First-principles data

A two-dimensional structure of orthorhombic MgTeMoO6 [P21212] (layer count 1) was studied in optB88-vdW (remark: doubtful), where its hole eff. mass (directional harmonic avg.) equals 3.075 m₀. Within r2SCAN+D3(BJ)-ATM, rhombohedral Cs5CuAs2 [R-3m] is found to have a hole eff. mass (directional harmonic avg.) of 0.883 m₀. Within SOGGA, Zn4STe3 [I-42m] is found to have a hole eff. mass (directional harmonic avg.) of 0.209 m₀. A two-dimensional structure of trigonal As2Se3 [P-3m1] (layer count 1) was studied in DFT (LDA), where its hole eff. mass (directional harmonic avg.) equals 0.446 m₀. Within DFT-PBEsol, monoclinic CsHgBrI2 [P21/m] (remark: doubtful) is found to have a hole eff. mass (directional harmonic avg.) of 1.367 m₀. Within DFT-r2SCAN, trigonal BaFeTeO6 [P312] (remark: doubtful) is found to have a hole eff. mass (directional harmonic avg.) of 4.220 m₀. A sheet of In2SiS3 [P-1] (1 layer) was studied in r2SCAN+rVV10, where its hole eff. mass (directional harmonic avg.) equals 1.917 m₀. Within mBEEF, monoclinic CsRbBi2S4 [C2] (remark: doubtful) is found to have a hole eff. mass (directional harmonic avg.) of 4.764 m₀. Within DFT-r2SCAN, rhombohedral Ba2AuN [R3m] is found to have a hole eff. mass (directional harmonic avg.) of 1.202 m₀. trigonal Ac2S2Te [P-3m1] was studied in TASK, where its hole eff. mass (directional harmonic avg.) equals 0.608 m₀. rhombohedral Tl2MnSnBr6 [R-3] was studied in DFT (LDA), where its hole eff. mass (directional harmonic avg.) equals 0.428 m₀, its maximum site-projected spin moment equals 4.172 μ_B, its magnetocrystalline anisotropy K per atom (K > 0 for an easy axis) equals -0.008 meV per atom, its magnetocrystalline anisotropy energy density (positive for an easy axis) equals -0.038 MJ/m³ and its element-resolved orbital moment for the most magnetic element equals 0.023 μ_B. A sheet of Sb6S4Te5 [Cm] (2 layers) was studied in r2SCAN+D3(BJ), where its hole eff. mass (directional harmonic avg.) equals 0.691 m₀. monoclinic MgBe2Te3 [Cc] was studied in DFT-r2SCAN, where its hole eff. mass (directional harmonic avg.) equals 0.348 m₀. Pb4STe2Se [I4/mmm] was studied in DFT-r2SCAN, where its hole eff. mass (directional harmonic avg.) equals 0.157 m₀. Within HLE16, monoclinic Pb3CdSSe3 [Cm] is found to have a hole eff. mass (directional harmonic avg.) of 0.371 m₀. Within AK13, rhombohedral SnSiS3 [R3c] is found to have a hole eff. mass (directional harmonic avg.) of 0.577 m₀. tetragonal Cs2N3Br [P4/mbm] was studied in TASK (remark: doubtful), where its hole eff. mass (directional harmonic avg.) equals 4.291 m₀. Within mBJ, orthorhombic Zn2BiSbN4 [Pmn21] is found to have a hole eff. mass (directional harmonic avg.) of 0.838 m₀. orthorhombic Ga3BP4 [Pmm2] was studied in r2SCAN+D3(BJ), where its hole eff. mass (directional harmonic avg.) equals 0.242 m₀. orthorhombic In2SeS [Pmn21] was studied in DFT (LDA), where its hole eff. mass (directional harmonic avg.) equals 0.193 m₀. ZrRhAs [F-43m] was studied in WC, where its hole eff. mass (directional harmonic avg.) equals 0.351 m₀. Within DFT-r2SCAN, orthorhombic Ba3SrBi4O10 [Pmc21] is found to have a hole eff. mass (directional harmonic avg.) of 1.658 m₀ and an excess enthalpy over a mechanical mixture of Pnma Sr2Bi2O5 and Pnma Ba2Bi2O5 of 4.144 meV per atom. monoclinic MgAg2SiTe3S [Cm] was studied in DFT-HSE06, where its hole eff. mass (directional harmonic avg.) equals 0.540 m₀. rhombohedral Te2As2S [R-3m] was studied in MS-PBEl (remark: doubtful), where its hole eff. mass (directional harmonic avg.) equals 0.308 m₀. Within DFT-r2SCAN, triclinic Ba2CN2BrI [P1] is found to have a hole eff. mass (directional harmonic avg.) of 1.689 m₀. A two-dimensional structure of monoclinic In5GaSe3S3 [Cm] (layer count 1) was studied in rev-vdW-DF2, where its hole eff. mass (directional harmonic avg.) equals 2.819 m₀. Within DFT-r2SCAN, tetragonal Pb4MgSe5 [I4] is found to have a hole eff. mass (directional harmonic avg.) of 0.256 m₀. CaSn3GeO9 [C2] was studied in DFT-r2SCAN (remark: doubtful), where its hole eff. mass (directional harmonic avg.) equals 4.718 m₀. MgHg3O2S2 [C2] was studied in DFT-HSE06, where its hole eff. mass (directional harmonic avg.) equals 0.257 m₀ and its excess enthalpy over a mechanical mixture of I-42d Hg2OS and I-42d Mg2OS equals -11.97 meV per atom. triclinic Zn4SnGe3N8 [P1] was studied in DFT-PBEsol, where its hole eff. mass (directional harmonic avg.) equals 0.421 m₀ and its excess enthalpy over a mechanical mixture of Pna21 ZnGeN2 and Pna21 ZnSnN2 equals 10.49 meV per atom. tetragonal In4GaP5 [I-4m2] was studied in DFT-r2SCAN, where its hole eff. mass (directional harmonic avg.) equals 0.184 m₀. Within r2SCAN+D3(BJ), triclinic Sb2SeTe2 [P-1] (remark: doubtful: the gap is so narrow that the bands may be inverted) is found to have a hole eff. mass (directional harmonic avg.) of 0.109 m₀.